crystal & space group & theory & remark & V/N [Å³ per atom] \\
\hline
Mg$_2$GdPd & I4/mmm, tetragonal & MACE-MPA-0 (machine-learned potential) & doubtful & 21 \\